Relaxed structures from a DFT study of Cu substituting for Si at the coincidence interface of Pnma NiSi(010) with Ta-terminated WC-type TaN(0001)

They can include metastable forms and reference structures, such as a clean host or a free molecule. Learned potentials proposed many of the starting structures, and made any amorphous part.

A periodic cell (CuN57Ni72Si71Ta76), relaxed in r2SCAN with the first 58 atoms held:
277
Lattice="5.1101 5.5699 0 -15.3303 11.1397 0 -0.7997 1.3897 23.2833" pbc="T T T"
Ni -5.706 10.782 0.133
Si 3.203 4.311 0.188
Ni 1.537 6.147 0.25
Si -11.714 9.911 0.244
Ni -13.407 11.469 0.21
Si -9.02 13.521 0.212
Ni -1.057 0.913 0.331
Si 0.641 2.353 0.281
Si -1.726 4.547 0.31
Si -9.802 7.371 0.289
Si -7.123 8.72 0.261
Ni -8.191 11.133 0.304
Ni -10.764 12.067 0.304
Ni -5.947 6.6 0.428
Ni -0.877 6.773 0.406
Si -4.217 8.342 0.368
Si -1.801 9.191 0.352
Ni -3.2 11.145 0.428
Ni -3.438 6.082 0.469
Si 0.846 8.458 0.471
N -1.903 2.437 19.924
N 2.139 5.364 19.903
N 0.242 7.666 19.917
N -12.416 11.509 19.925
N -9.488 11.824 19.906
N -6.497 12.125 19.926
N -14.309 13.854 19.919
N -11.359 14.149 19.904
N -8.415 14.457 19.9
N -10.294 16.795 19.917
N -3.801 4.75 19.964
N -0.84 5.051 19.951
N -5.695 7.109 19.98
N -2.747 7.384 19.996
N -10.554 9.184 19.959
N -7.588 9.476 19.951
N -4.634 9.766 19.971
N -1.7 10.045 20.001
N -3.565 12.411 19.983
Ta 1.862 7.042 21.324
Ta -7.904 11.197 21.326
Ta -9.766 13.466 21.331
Ta -0.34 1.745 21.382
Ta 0.819 4.392 21.363
Ta -4.139 6.348 21.449
Ta -1.116 6.737 21.421
Ta -5.986 8.781 21.414
Ta -0.087 9.301 21.376
Ta -4.951 11.445 21.409
Ta -12.706 13.131 21.354
Ta -6.839 13.784 21.362
Ta -11.604 15.769 21.408
Ta -8.736 16.132 21.385
Ta -2.147 4.115 21.474
Ta -7.13 6.185 21.466
Ta -8.928 8.512 21.467
Ta -3.072 9.076 21.471
Ta -10.824 10.837 21.452
Ni -10.802 14.224 1.748
Si -7.137 12.46 1.818
Si -12.504 12.711 1.831
Si -9.956 16.377 1.766
Ni 1.777 3.715 1.889
Si 0.141 5.344 1.934
Si -9.842 10.747 1.92
Ni -8.216 14.824 1.862
Ni -0.774 3.15 1.953
Si 2.626 7.216 1.954
Ni -10.764 8.616 1.973
Ni -3.25 3.9 2.142
Si -4.977 5.386 2.106
Si -7.448 6.953 2.131
Ni -5.746 8.6 2.13
Si -2.354 7.151 2.161
Ni -0.654 8.702 2.224
Ni -8.217 9.2 2.201
Si -4.839 10.787 2.187
Ni -3.184 9.3 2.261
Ni -0.752 0.943 3.476
Si 3.479 4.312 3.458
Ni -13.488 11.4 3.51
Ni -10.898 12.093 3.488
Si -9.209 13.593 3.502
Si 0.941 2.455 3.564
Ni 1.793 5.868 3.61
Si -11.783 9.897 3.573
Ni -8.339 11.404 3.632
Si -1.597 4.417 3.703
Si -9.281 7.975 3.733
Ni -3.314 5.884 3.816
Ni -0.734 6.573 3.76
Si 0.951 8.087 3.781
Si -6.68 9.846 3.81
Ni -5.839 12.055 3.768
Ni -5.862 6.533 3.89
Si -4.204 8.058 3.868
Si -1.589 9.926 3.879
Ni -3.3 11.381 3.869
Ni -10.852 14.201 5.143
Si -10.003 16.371 5.148
Ni -0.611 3.089 5.234
Si 2.803 7.146 5.224
Si -10.007 10.817 5.225
Si -12.519 12.693 5.151
Ni -8.31 14.865 5.215
Ni 1.956 3.735 5.256
Si 0.283 5.259 5.339
Ni -10.887 8.622 5.327
Si -7.472 12.695 5.313
Ni -3.169 3.765 5.425
Ni -8.338 9.281 5.374
Si -4.879 5.258 5.519
Si -7.464 7.106 5.526
Si -2.309 7.14 5.465
Ni -0.619 8.65 5.505
Ni -3.211 9.293 5.539
Si -4.923 10.79 5.49
Ni -5.777 8.619 5.57
Ni -0.733 0.993 6.731
Ni -13.497 11.429 6.745
Si 0.948 2.457 6.926
Ni 1.931 5.843 6.926
Ni -8.476 11.425 6.939
Ni -10.968 12.09 6.863
Si -9.329 13.666 6.896
Si -11.695 15.444 6.942
Si -1.475 4.36 6.986
Ni -0.621 6.537 7.048
Si -9.37 8.005 7.045
Si -11.829 9.904 6.953
Ni -3.22 5.824 7.11
Si 1.076 8.032 7.118
Ni -5.942 12.091 7.09
Ni -5.845 6.504 7.209
Si -4.149 8.023 7.241
Si -6.839 9.889 7.165
Si -1.599 9.866 7.232
Ni -3.319 11.365 7.158
Ni 2.002 3.671 8.548
Si -12.597 12.542 8.527
Ni -8.304 14.91 8.535
Cu -10.133 16.446 8.535
Si 3.063 7.022 8.592
Si -10.042 10.917 8.613
Si -7.652 12.738 8.615
Ni -10.874 14.045 8.607
Ni -0.492 3.233 8.662
Ni -3.004 3.74 8.703
Si 0.52 5.364 8.728
Si -2.196 7.025 8.728
Ni -8.465 9.203 8.686
Si -4.802 5.213 8.816
Si -7.527 7.104 8.833
Ni -11.006 8.638 8.77
Ni -5.839 8.629 8.806
Ni -0.487 8.574 8.804
Si -4.958 10.879 8.754
Ni -3.21 9.284 8.901
Ni -13.614 11.498 10.252
Ni 2.352 5.597 10.397
Ni -3.212 5.652 10.424
Ni -5.863 6.538 10.431
Ni -11.118 12.098 10.377
Si -9.526 14.831 10.431
Si 0.864 2.557 10.467
Si -1.135 4.701 10.509
Si -9.767 7.662 10.5
Si -12.063 9.893 10.517
Ni -6.502 11.975 10.507
Si -12.073 14.517 10.488
Ni -1.771 2.462 10.646
Si 4.564 6.023 10.649
Ni 0.147 6.637 10.572
Si -4.226 7.956 10.591
Si -7.319 9.707 10.612
Si -1.455 9.994 10.618
Ni -3.207 11.499 10.569
Si -8.831 12.197 10.631
Si 1.134 8.752 10.664
Ni -9.714 9.936 10.703
Ni -2.014 7.85 10.774
Ni -5.056 9.977 10.758
Ta -12.748 13.179 12.636
Ta 0.723 4.404 12.653
Ta 1.791 6.991 12.701
Ta -13.813 10.531 12.695
Ta -9.764 13.501 12.7
Ta -6.708 13.802 12.664
Ta -11.661 15.837 12.736
Ta -0.364 1.784 12.808
Ta -2.312 4.087 12.761
Ta -7.028 6.117 12.785
Ta -4.1 6.428 12.775
Ta -1.188 6.635 12.774
Ta -8.822 8.512 12.774
Ta -5.965 8.751 12.769
Ta -3.068 9.159 12.752
Ta -0.124 9.336 12.783
Ta -10.805 10.91 12.761
Ta -7.838 11.168 12.775
Ta -4.904 11.482 12.767
N -1.959 2.417 14.196
N 1.019 2.731 14.181
N -3.858 4.765 14.238
N -0.884 5.036 14.204
N 2.082 5.358 14.164
N -8.638 6.834 14.235
N -5.689 7.109 14.245
N -2.768 7.417 14.214
N 0.185 7.67 14.197
N -10.509 9.189 14.179
N -7.539 9.477 14.234
N -4.643 9.776 14.219
N -1.696 10.053 14.245
N -12.429 11.512 14.16
N -9.444 11.824 14.201
N -6.479 12.128 14.203
N -11.37 14.155 14.153
N -8.364 14.457 14.152
N -10.282 16.796 14.189
Ta -0.332 1.741 15.625
Ta -2.226 4.077 15.637
Ta 0.74 4.377 15.595
Ta -1.152 6.715 15.64
Ta 1.81 7.012 15.61
Ta -8.924 8.498 15.643
Ta -10.812 10.841 15.616
Ta -7.846 11.142 15.632
Ta -4.893 11.43 15.647
Ta -12.703 13.178 15.587
Ta -9.736 13.48 15.596
Ta -6.771 13.78 15.6
Ta -11.63 15.812 15.604
Ta -8.664 16.113 15.597
Ta -7.054 6.144 15.669
Ta -4.103 6.429 15.66
Ta -5.973 8.786 15.657
Ta -3.028 9.071 15.656
Ta -0.075 9.354 15.652
N 2.093 5.352 17.044
N -12.426 11.518 17.044
N -14.307 13.864 17.046
N -11.353 14.154 17.035
N -8.389 14.456 17.038
N -10.275 16.789 17.049
N -1.941 2.426 17.063
N -3.828 4.764 17.095
N -0.867 5.057 17.073
N -5.704 7.116 17.109
N -2.754 7.406 17.102
N 0.205 7.696 17.076
N -10.543 9.182 17.064
N -7.581 9.472 17.085
N -4.625 9.761 17.099
N -1.677 10.045 17.109
N -9.468 11.817 17.053
N -6.503 12.119 17.067
N -3.548 12.406 17.1
Ta -0.327 1.745 18.497
Ta -2.208 4.084 18.533
Ta 0.753 4.378 18.497
Ta -1.138 6.716 18.53
Ta 1.83 7.016 18.489
Ta -8.934 8.498 18.54
Ta -5.977 8.78 18.543
Ta -0.061 9.354 18.532
Ta -10.822 10.835 18.513
Ta -7.86 11.134 18.5
Ta -4.9 11.426 18.534
Ta -12.703 13.177 18.483
Ta -9.747 13.477 18.476
Ta -6.783 13.777 18.502
Ta -11.625 15.815 18.491
Ta -8.667 16.111 18.492
Ta -7.056 6.14 18.561
Ta -4.095 6.424 18.555
Ta -3.02 9.065 18.561

A periodic cell (CuN57Ni72Si71Ta76), relaxed in r2SCAN with the first 58 atoms held:
277
Lattice="5.1101 5.5699 0 -15.3303 11.1397 0 -0.7997 1.3897 23.2833" pbc="T T T"
Ni -5.706 10.782 0.133
Si 3.203 4.311 0.188
Ni 1.537 6.147 0.25
Si -11.714 9.911 0.244
Ni -13.407 11.469 0.21
Si -9.02 13.521 0.212
Ni -1.057 0.913 0.331
Si 0.641 2.353 0.281
Si -1.726 4.547 0.31
Si -9.802 7.371 0.289
Si -7.123 8.72 0.261
Ni -8.191 11.133 0.304
Ni -10.764 12.067 0.304
Ni -5.947 6.6 0.428
Ni -0.877 6.773 0.406
Si -4.217 8.342 0.368
Si -1.801 9.191 0.352
Ni -3.2 11.145 0.428
Ni -3.438 6.082 0.469
Si 0.846 8.458 0.471
N -1.903 2.437 19.924
N 2.139 5.364 19.903
N 0.242 7.666 19.917
N -12.416 11.509 19.925
N -9.488 11.824 19.906
N -6.497 12.125 19.926
N -14.309 13.854 19.919
N -11.359 14.149 19.904
N -8.415 14.457 19.9
N -10.294 16.795 19.917
N -3.801 4.75 19.964
N -0.84 5.051 19.951
N -5.695 7.109 19.98
N -2.747 7.384 19.996
N -10.554 9.184 19.959
N -7.588 9.476 19.951
N -4.634 9.766 19.971
N -1.7 10.045 20.001
N -3.565 12.411 19.983
Ta 1.862 7.042 21.324
Ta -7.904 11.197 21.326
Ta -9.766 13.466 21.331
Ta -0.34 1.745 21.382
Ta 0.819 4.392 21.363
Ta -4.139 6.348 21.449
Ta -1.116 6.737 21.421
Ta -5.986 8.781 21.414
Ta -0.087 9.301 21.376
Ta -4.951 11.445 21.409
Ta -12.706 13.131 21.354
Ta -6.839 13.784 21.362
Ta -11.604 15.769 21.408
Ta -8.736 16.132 21.385
Ta -2.147 4.115 21.474
Ta -7.13 6.185 21.466
Ta -8.928 8.512 21.467
Ta -3.072 9.076 21.471
Ta -10.824 10.837 21.452
Ni -10.8 14.222 1.747
Si -7.138 12.462 1.821
Si -12.501 12.708 1.832
Si -9.953 16.373 1.756
Ni -0.775 3.146 1.948
Ni 1.781 3.713 1.897
Si 0.144 5.342 1.933
Si -9.842 10.754 1.925
Ni -8.215 14.823 1.865
Si 2.621 7.213 1.954
Ni -10.762 8.62 1.974
Ni -3.249 3.896 2.145
Si -4.976 5.384 2.106
Si -7.45 6.957 2.13
Ni -5.748 8.605 2.131
Si -2.354 7.153 2.161
Ni -0.653 8.701 2.225
Ni -8.218 9.205 2.201
Si -4.84 10.79 2.189
Ni -3.185 9.302 2.26
Ni -0.756 0.938 3.462
Si 3.49 4.31 3.458
Ni -13.487 11.399 3.514
Ni -10.899 12.097 3.503
Si -9.212 13.601 3.508
Si 0.932 2.441 3.552
Ni 1.799 5.864 3.62
Si -11.779 9.901 3.575
Ni -8.341 11.412 3.642
Si -1.593 4.409 3.704
Si -9.28 7.982 3.737
Ni -3.311 5.883 3.815
Ni -0.732 6.57 3.757
Si 0.957 8.081 3.783
Si -6.684 9.851 3.812
Ni -5.839 12.06 3.773
Ni -5.863 6.536 3.887
Si -4.203 8.058 3.866
Si -1.591 9.93 3.876
Ni -3.302 11.386 3.87
Si -9.996 16.385 5.144
Ni -0.61 3.077 5.248
Ni 1.936 3.729 5.223
Si 2.825 7.134 5.242
Si -10.006 10.827 5.241
Si -12.523 12.684 5.167
Ni -10.855 14.204 5.161
Ni -8.304 14.879 5.218
Si 0.276 5.266 5.34
Ni -10.886 8.635 5.332
Si -7.464 12.698 5.323
Ni -3.164 3.764 5.42
Ni -8.339 9.289 5.382
Si -4.877 5.258 5.514
Si -7.464 7.111 5.524
Si -2.312 7.144 5.461
Ni -0.62 8.65 5.497
Ni -3.211 9.295 5.535
Si -4.922 10.793 5.495
Ni -5.778 8.625 5.57
Ni -0.692 0.956 6.822
Ni -13.492 11.43 6.83
Si 0.952 2.5 6.933
Ni 1.921 5.859 6.936
Ni -10.97 12.105 6.902
Si -9.3 13.643 6.881
Si -11.789 15.422 6.888
Si -1.477 4.369 6.986
Ni -0.624 6.544 7.048
Si -11.796 9.908 6.98
Ni -8.479 11.429 6.961
Ni -3.223 5.829 7.106
Si -9.37 8.01 7.05
Si 1.062 8.052 7.111
Ni -5.936 12.098 7.09
Ni -5.847 6.508 7.204
Si -4.151 8.028 7.24
Si -6.84 9.889 7.174
Si -1.598 9.869 7.225
Ni -3.315 11.367 7.155
Si -10.015 16.423 8.445
Si -12.554 12.639 8.549
Ni -8.322 14.929 8.528
Ni 1.995 3.701 8.572
Si 3.007 7.062 8.604
Ni -10.832 14.191 8.6
Ni -0.495 3.245 8.662
Ni -3.008 3.749 8.701
Si 0.498 5.391 8.741
Si -2.2 7.027 8.73
Ni -8.475 9.199 8.697
Si -10.003 10.986 8.696
Si -7.62 12.72 8.657
Si -4.806 5.219 8.811
Si -7.523 7.105 8.835
Ni -5.838 8.633 8.813
Ni -0.496 8.584 8.807
Ni -11.015 8.651 8.788
Si -4.953 10.88 8.753
Ni -3.207 9.286 8.899
Ni -13.682 11.474 10.158
Ni 2.288 5.595 10.418
Ni -3.219 5.651 10.426
Ni -5.861 6.533 10.432
Ni -11.199 12.186 10.38
Si 0.854 2.58 10.471
Si -1.14 4.716 10.515
Si -9.715 7.66 10.482
Si -12.053 9.987 10.497
Ni -6.434 11.985 10.479
Si -12.071 14.551 10.513
Si -9.424 14.613 10.481
Ni -1.746 2.46 10.645
Si 4.499 5.984 10.599
Ni 0.123 6.673 10.586
Si -4.235 7.957 10.595
Si -7.326 9.788 10.597
Si -1.447 9.988 10.619
Ni -3.191 11.483 10.565
Cu -8.824 12.222 10.619
Si 1.151 8.763 10.665
Ni -9.763 9.887 10.708
Ni -2.03 7.848 10.778
Ni -5.044 9.976 10.76
Ta -12.75 13.176 12.647
Ta -6.71 13.801 12.637
Ta 0.713 4.403 12.654
Ta 1.79 6.991 12.702
Ta -13.81 10.515 12.673
Ta -9.778 13.494 12.744
Ta -11.667 15.838 12.746
Ta -0.356 1.762 12.788
Ta -2.31 4.081 12.762
Ta -7.027 6.121 12.783
Ta -4.101 6.428 12.776
Ta -1.194 6.634 12.78
Ta -8.824 8.521 12.778
Ta -5.961 8.754 12.766
Ta -3.067 9.16 12.752
Ta -0.123 9.331 12.781
Ta -10.799 10.913 12.761
Ta -7.822 11.166 12.77
Ta -4.897 11.485 12.764
N -1.952 2.411 14.195
N 1.01 2.729 14.175
N -3.858 4.763 14.237
N -0.885 5.034 14.206
N 2.078 5.356 14.165
N -8.636 6.837 14.237
N -5.689 7.111 14.244
N -2.768 7.417 14.216
N 0.183 7.668 14.199
N -10.507 9.189 14.177
N -7.536 9.482 14.234
N -4.643 9.776 14.218
N -1.695 10.053 14.244
N -12.432 11.511 14.157
N -9.444 11.816 14.208
N -6.478 12.133 14.191
N -11.379 14.153 14.163
N -8.367 14.456 14.151
N -10.281 16.79 14.188
Ta -0.335 1.738 15.62
Ta -2.227 4.074 15.637
Ta 0.738 4.374 15.595
Ta -1.153 6.714 15.642
Ta 1.809 7.011 15.61
Ta -8.923 8.499 15.643
Ta -10.814 10.84 15.617
Ta -7.846 11.142 15.628
Ta -4.893 11.432 15.646
Ta -12.707 13.175 15.589
Ta -9.738 13.477 15.602
Ta -6.77 13.781 15.593
Ta -11.633 15.81 15.607
Ta -8.664 16.111 15.592
Ta -7.054 6.145 15.669
Ta -4.103 6.428 15.66
Ta -5.972 8.787 15.656
Ta -3.028 9.071 15.656
Ta -0.075 9.353 15.651
N 2.091 5.351 17.044
N -12.429 11.517 17.043
N -14.31 13.862 17.045
N -11.355 14.152 17.038
N -8.389 14.456 17.038
N -10.275 16.787 17.048
N -1.941 2.424 17.062
N -3.829 4.763 17.095
N -0.868 5.055 17.074
N -5.704 7.116 17.109
N -2.755 7.406 17.103
N 0.204 7.696 17.076
N -10.543 9.181 17.063
N -7.581 9.473 17.085
N -4.625 9.761 17.099
N -1.677 10.045 17.109
N -9.467 11.815 17.055
N -6.502 12.12 17.064
N -3.548 12.406 17.1
Ta -0.328 1.744 18.496
Ta -2.208 4.083 18.532
Ta 0.752 4.378 18.497
Ta -1.138 6.716 18.53
Ta 1.829 7.015 18.489
Ta -8.934 8.498 18.539
Ta -5.977 8.781 18.542
Ta -0.062 9.354 18.532
Ta -10.822 10.835 18.513
Ta -7.859 11.134 18.5
Ta -4.9 11.426 18.533
Ta -12.704 13.176 18.483
Ta -9.747 13.476 18.477
Ta -6.783 13.777 18.5
Ta -11.626 15.814 18.492
Ta -8.667 16.111 18.491
Ta -7.056 6.14 18.561
Ta -4.096 6.424 18.555
Ta -3.02 9.066 18.56

A periodic cell (CuN57Ni72Si71Ta76), relaxed in r2SCAN with the first 58 atoms held:
277
Lattice="5.1101 5.5699 0 -15.3303 11.1397 0 -0.7997 1.3897 23.2833" pbc="T T T"
Ni -5.706 10.782 0.133
Si 3.203 4.311 0.188
Ni 1.537 6.147 0.25
Si -11.714 9.911 0.244
Ni -13.407 11.469 0.21
Si -9.02 13.521 0.212
Ni -1.057 0.913 0.331
Si 0.641 2.353 0.281
Si -1.726 4.547 0.31
Si -9.802 7.371 0.289
Si -7.123 8.72 0.261
Ni -8.191 11.133 0.304
Ni -10.764 12.067 0.304
Ni -5.947 6.6 0.428
Ni -0.877 6.773 0.406
Si -4.217 8.342 0.368
Si -1.801 9.191 0.352
Ni -3.2 11.145 0.428
Ni -3.438 6.082 0.469
Si 0.846 8.458 0.471
N -1.903 2.437 19.924
N 2.139 5.364 19.903
N 0.242 7.666 19.917
N -12.416 11.509 19.925
N -9.488 11.824 19.906
N -6.497 12.125 19.926
N -14.309 13.854 19.919
N -11.359 14.149 19.904
N -8.415 14.457 19.9
N -10.294 16.795 19.917
N -3.801 4.75 19.964
N -0.84 5.051 19.951
N -5.695 7.109 19.98
N -2.747 7.384 19.996
N -10.554 9.184 19.959
N -7.588 9.476 19.951
N -4.634 9.766 19.971
N -1.7 10.045 20.001
N -3.565 12.411 19.983
Ta 1.862 7.042 21.324
Ta -7.904 11.197 21.326
Ta -9.766 13.466 21.331
Ta -0.34 1.745 21.382
Ta 0.819 4.392 21.363
Ta -4.139 6.348 21.449
Ta -1.116 6.737 21.421
Ta -5.986 8.781 21.414
Ta -0.087 9.301 21.376
Ta -4.951 11.445 21.409
Ta -12.706 13.131 21.354
Ta -6.839 13.784 21.362
Ta -11.604 15.769 21.408
Ta -8.736 16.132 21.385
Ta -2.147 4.115 21.474
Ta -7.13 6.185 21.466
Ta -8.928 8.512 21.467
Ta -3.072 9.076 21.471
Ta -10.824 10.837 21.452
Si -7.132 12.463 1.813
Si -12.498 12.715 1.827
Ni -10.799 14.226 1.75
Si -9.955 16.377 1.755
Ni -0.773 3.15 1.949
Ni 1.784 3.719 1.898
Si 0.145 5.345 1.934
Si -9.844 10.759 1.927
Ni -8.216 14.827 1.862
Si 2.623 7.22 1.952
Ni -10.761 8.623 1.973
Ni -3.249 3.901 2.142
Si -4.978 5.387 2.106
Si -7.451 6.96 2.128
Ni -5.748 8.607 2.129
Si -2.354 7.157 2.158
Ni -0.653 8.704 2.224
Ni -8.218 9.208 2.2
Si -4.84 10.791 2.187
Ni -3.185 9.305 2.259
Ni -0.752 0.947 3.461
Si 3.496 4.32 3.464
Ni -13.485 11.41 3.501
Ni -10.901 12.106 3.509
Si -9.215 13.607 3.507
Si 0.936 2.448 3.554
Ni 1.801 5.875 3.617
Si -11.778 9.909 3.571
Ni -8.34 11.417 3.632
Si -1.593 4.419 3.701
Si -9.28 7.984 3.734
Ni -3.313 5.889 3.81
Ni -0.732 6.578 3.754
Si 0.957 8.089 3.783
Si -6.684 9.854 3.809
Ni -5.838 12.063 3.768
Ni -5.864 6.541 3.885
Si -4.205 8.063 3.865
Si -1.591 9.935 3.874
Ni -3.303 11.389 3.868
Ni -0.607 3.091 5.245
Ni 1.937 3.742 5.218
Si 2.827 7.149 5.239
Si -10.005 10.829 5.235
Si -12.529 12.687 5.18
Ni -10.852 14.219 5.169
Ni -8.299 14.895 5.208
Si -9.977 16.413 5.154
Si 0.277 5.279 5.337
Ni -10.887 8.638 5.329
Si -7.46 12.702 5.31
Ni -3.164 3.777 5.417
Ni -8.341 9.289 5.378
Si -4.878 5.266 5.513
Si -7.467 7.112 5.525
Si -2.314 7.149 5.457
Ni -0.623 8.659 5.496
Ni -3.213 9.3 5.536
Si -4.926 10.794 5.489
Ni -5.779 8.624 5.566
Ni -0.69 0.986 6.826
Si 0.953 2.523 6.932
Ni 1.918 5.888 6.931
Ni -8.471 11.431 6.945
Ni -13.484 11.473 6.893
Ni -10.964 12.108 6.888
Si -9.271 13.644 6.862
Si -11.782 15.474 6.866
Si -1.473 4.378 6.986
Ni -0.632 6.559 7.043
Si -9.374 8.01 7.047
Si -11.82 9.92 6.963
Ni -3.224 5.836 7.108
Si 1.058 8.068 7.109
Ni -5.941 12.094 7.09
Ni -5.848 6.511 7.204
Si -4.152 8.031 7.239
Si -6.836 9.89 7.166
Si -1.603 9.873 7.228
Ni -3.323 11.37 7.157
Ni 1.994 3.751 8.5
Ni -10.77 14.224 8.458
Si -10.013 16.448 8.451
Si 2.998 7.075 8.616
Si -10.038 10.891 8.605
Si -12.509 12.745 8.604
Si -7.645 12.746 8.625
Ni -8.316 14.959 8.553
Ni -0.491 3.268 8.674
Ni -3.005 3.76 8.699
Si 0.499 5.418 8.733
Si -2.2 7.032 8.734
Ni -8.465 9.201 8.69
Si -4.81 5.224 8.816
Si -7.529 7.101 8.835
Ni -11.02 8.647 8.778
Ni -5.843 8.629 8.809
Ni -0.498 8.594 8.809
Si -4.962 10.88 8.755
Ni -3.218 9.289 8.902
Ni -13.653 11.543 10.194
Ni -11.076 12.1 10.329
Ni 2.252 5.619 10.433
Ni -3.222 5.652 10.431
Ni -5.872 6.536 10.436
Si 0.958 2.677 10.462
Si -1.138 4.725 10.505
Si -9.771 7.67 10.501
Si -12.079 9.947 10.513
Ni -6.493 11.972 10.512
Si -9.555 14.735 10.475
Si 4.468 5.963 10.579
Ni 0.106 6.691 10.581
Si -4.242 7.958 10.593
Si -7.325 9.706 10.616
Si -1.472 9.996 10.616
Ni -3.216 11.506 10.575
Si -8.805 12.194 10.643
Cu -11.964 14.486 10.559
Ni -1.723 2.474 10.652
Si 1.172 8.76 10.664
Ni -9.721 9.94 10.705
Ni -2.039 7.852 10.784
Ni -5.062 9.979 10.76
Ta 0.733 4.399 12.644
Ta 1.795 7.001 12.705
Ta -13.793 10.513 12.687
Ta -12.758 13.145 12.682
Ta -9.798 13.481 12.705
Ta -6.72 13.795 12.66
Ta -11.657 15.834 12.743
Ta -0.338 1.755 12.764
Ta -2.297 4.082 12.761
Ta -7.029 6.114 12.787
Ta -4.101 6.429 12.776
Ta -1.186 6.635 12.783
Ta -8.824 8.507 12.775
Ta -5.966 8.749 12.77
Ta -3.072 9.159 12.754
Ta -0.12 9.33 12.773
Ta -10.815 10.888 12.768
Ta -7.841 11.162 12.783
Ta -4.907 11.48 12.77
N -1.945 2.41 14.19
N 1.023 2.723 14.172
N -3.854 4.761 14.233
N -0.881 5.034 14.208
N 2.087 5.355 14.158
N -8.64 6.831 14.237
N -5.689 7.107 14.245
N -2.767 7.416 14.216
N 0.187 7.668 14.198
N -10.512 9.181 14.181
N -7.541 9.472 14.236
N -4.645 9.774 14.221
N -1.694 10.049 14.243
N -12.433 11.504 14.176
N -9.453 11.816 14.203
N -6.482 12.125 14.204
N -11.375 14.148 14.163
N -8.372 14.448 14.152
N -10.282 16.786 14.181
Ta -0.332 1.737 15.613
Ta -2.223 4.073 15.634
Ta 0.741 4.373 15.592
Ta -1.15 6.713 15.642
Ta 1.813 7.01 15.607
Ta -8.925 8.493 15.645
Ta -0.073 9.351 15.648
Ta -10.815 10.835 15.621
Ta -7.848 11.137 15.634
Ta -4.894 11.427 15.649
Ta -12.706 13.172 15.594
Ta -9.74 13.473 15.598
Ta -6.774 13.775 15.6
Ta -11.631 15.808 15.602
Ta -8.667 16.106 15.598
Ta -7.054 6.141 15.67
Ta -4.101 6.426 15.659
Ta -5.973 8.783 15.658
Ta -3.027 9.068 15.657
N 2.093 5.35 17.041
N -12.428 11.513 17.048
N -14.31 13.861 17.044
N -11.354 14.151 17.038
N -8.391 14.452 17.039
N -10.276 16.787 17.047
N -1.938 2.423 17.059
N -3.827 4.761 17.093
N -0.866 5.054 17.073
N -5.704 7.114 17.109
N -2.753 7.404 17.103
N 0.206 7.695 17.075
N -10.544 9.177 17.066
N -7.582 9.469 17.086
N -4.625 9.758 17.1
N -1.676 10.043 17.109
N -9.469 11.813 17.055
N -6.504 12.116 17.068
N -3.548 12.403 17.101
Ta -0.327 1.744 18.494
Ta -2.207 4.082 18.531
Ta 0.753 4.377 18.495
Ta -1.137 6.715 18.53
Ta 1.83 7.015 18.488
Ta -8.935 8.496 18.54
Ta -5.977 8.779 18.543
Ta -0.06 9.353 18.531
Ta -10.823 10.833 18.515
Ta -7.86 11.132 18.501
Ta -4.9 11.425 18.535
Ta -12.704 13.176 18.485
Ta -9.748 13.475 18.477
Ta -6.784 13.775 18.502
Ta -11.626 15.814 18.491
Ta -8.668 16.11 18.493
Ta -7.055 6.138 18.561
Ta -4.095 6.423 18.555
Ta -3.02 9.064 18.561
